First-principles data

Formula, Symmetry, Theory, Remark, Formation energy from the elements [eV per atom], experiment
CuInSe2, C2/m, PBEsol, doubtful: it includes the strain energy of another functional's geometry, -0.28, CuInSe2 (I-42d): formation enthalpy = -200 kJ/mol
Nb2B, I4/mcm, PBEsol, -, -0.50, -
Bi₂ScAlO₆ (bismuth scandium aluminum oxide), P6̄m2, rSCAN, doubtful: it includes the strain energy of another functional's geometry, -2.31, -
MnNi₂Sb (manganese nickel antimonide), P6₃/mmc, r2SCAN, doubtful: it includes the strain energy of another functional's geometry, -0.20, -
TiSeTe, Pm, LDA, doubtful: it includes the strain energy of another functional's geometry, -0.92, -
HgCl, I4/mmm, rev-vdW-DF2, -, -0.62, "formation enthalpy = -63.3 kcal/mol for Hg2Cl2, or -0.686 eV/atom (298 K)"
Ba₂MnVSb₄ (barium manganese vanadium antimonide), I4̄m2, PBEsol, not the ground state, -0.45, -
InB4Sb5, R3m, r2SCAN, -, 0.36, -
Rb₂CoSe₂ (rubidium cobalt selenide), Ibam, PBE, not the ground state; doubtful: it includes the strain energy of another functional's geometry, -0.77, -
TaNb₂GeO₈, Pmm2, PBEsol, -, -2.32, -
TaNbMo₂O₁₁ (tantalum niobium molybdenum oxide), R3m, PBE, doubtful: it includes the strain energy of another functional's geometry, -2.31, -
Sr2YTaF12, C222, LDA, -, -4.10, -
ZnSiN₂, R3m, AM05, -, -0.66, -
YInAlN₃ (yttrium indium aluminum nitride), Amm2, PET-OMat-S (machine-learned potential), -, -0.69, -
InB₅N₆, Amm2, SevenNet-0+D3(BJ) (machine-learned potential), -, -0.66, -
LaPd₂P₂ (lanthanum palladium phosphide), I4/mmm, r2SCAN, doubtful: it includes the strain energy of another functional's geometry, -1.08, -
K₂TaNbO₆ (potassium tantalum niobium oxide), C2, LDA, doubtful: it includes the strain energy of another functional's geometry, -2.84, -
Hf₃ZrS₄Se₄, P3m1, rev-vdW-DF2, -, -1.53, -
Sn₇ZnSe₈ (tin zinc selenide), Cm, r2SCAN, doubtful: it includes the strain energy of another functional's geometry, -0.41, -
NaLaHf₂O₆ (sodium lanthanum hafnium oxide), Fm3̄m, revPBE, doubtful: it includes the strain energy of another functional's geometry, -2.98, -
Co₂RuSi (cobalt ruthenium silicide), Fm3̄m, PBE, -, -0.05, -
H₃AlS₃, P2₁2₁2₁, PBE+D3(BJ), -, -0.54, -
Mg2CdZnO4, P4mm, r2SCAN+D4, doubtful: it includes the strain energy of another functional's geometry, -2.18, -
intermetallic Er₂Fe₃Sn₅, Ibam, PBE, -, -0.18, -